DFT results

When the reaction O(g) → O(surface) on bare Al(111) following oxygen adsorption, 29.0 × 10¹⁴ cm⁻² O added (0.83 nm² slab cell) is calculated with rev-vdW-DF2//r2SCAN+rVV10 (remark: r2SCAN+rVV10 missed its lab check; a rebuilt layer, which a real surface needn't reach), the cumulative average reaction energy up to this coverage, starting from zero is -8.14 eV.

When the reaction H(surface) + HCl(g) → Cl(surface) + H2(g) on silicon (100)-(2×1) with a single hydrogen on each dimer atom, after 5.1 H per nm² are replaced by chlorine (1.18 nm² slab cell) is calculated with RPBE//r2SCAN+rVV10 (remark: r2SCAN+rVV10 missed its lab check on metals), the cumulative average reaction energy up to this coverage, starting from zero is -0.60 eV and the mean reaction energy between 3.4 nm⁻² and this coverage is -0.55 eV.

We ran r2SCAN+rVV10 on the reaction 1/2 N2(g) → N(surface) on initially bare Cu(100), after adsorbing 7.9 N per nm² (1.01 nm² cell) (remark: this method missed its lab check) and found that its cumulative average reaction energy up to this coverage, starting from zero is 0.05 eV and its mean reaction energy between 3.9 nm⁻² and this coverage is 0.04 eV.

We ran r2SCAN+rVV10 on the reaction O(surface) + H2S(g) → S(surface) + H2O(g) on initially bare monoclinic HfO2(-111), after replacing 5.3 O per nm² by S (1.31 nm² cell) (remark: not checked against measurements) and found that its cumulative average reaction energy up to this coverage, starting from zero is 0.14 eV and its mean reaction energy between 3.1 nm⁻² and this coverage is 0.53 eV.